Calculated properties

Ta at the Σ17 (530)[001] symmetrical tilt grain boundary in body-centred cubic Mo, energetically preferred site, 0.87 nm² of boundary area per solute atom | r²SCAN | minimum Ta-Mo distance from the solute: 2.71 Å | QTAIM charge of the Ta solute: 0.68 e | Voronoi volume of the Ta solute: 18.1 Å³